We ran LDA on CuPd2In [#225] and found that its D(E) averaged from about 0.2 eV below to about 0.2 eV above EF is 0.394 states/eV per atom and its average vF is 8.168 10⁵ m/s.
When Pb6HgSe3Te4 [#160] is calculated with HSE06, the electron effective mass m* is 0.65 m_0.